Simulation summary

* WC-type tantalum(III) nitride, nickel–vacancy pair moving on the tantalum sublattice, path: the lowest for long-range travel within one plane: r²SCAN (remark: not checked against measurements) migration barrier 2.73 eV
* IrAl (Pm-3m, cubic), vacancy-mediated vanadium diffusion, substituting for Ir, as a complex with a vacant Ir site: r²SCAN (remark: not checked against measurements; the ideal crystal is unstable in this method; an upper bound; activation energies built on it missed their lab check) migration barrier (in all three dimensions) 5.18 eV, top of the highest hop in which the guest moves (above the lowest guest-vacancy pair) 3.43 eV
* zirconium disilicide (Cmcm, orthorhombic), niobium diffusing interstitially, lattice parameters ordered b > a > c: optB86b-vdW on r2SCAN geometries (remark: not checked against measurements) migration barrier (along [100]) 1.88 eV, migration barrier (within the (010) plane) 1.97 eV, upper bound on the migration barrier (in all three dimensions) 4.25 eV, solution energy at the highest saddle (against bulk Nb) 4.46 eV
* diffusion of the pair of substitutional S and a vacancy on Si sites along the coincidence interface of C54 TiSi2(001) with Si-terminated 3C-SiC(111), SiC strained 1.6% and 1% to fit a 3:7 ratio of surface cells at 10.7° rotation, in the setting with a shortest and c longest: RPBE (remark: the same calculation in r2SCAN missed its lab check; an idealized interface) migration barrier (along [110]) 2.22 eV, migration barrier (in the plane, perpendicular to [110]) 2.22 eV, migration barrier in the easiest direction minus the bulk's 1.34 eV, migration barrier in the easiest direction minus the bulk's, plus the segregation energy -0.93 eV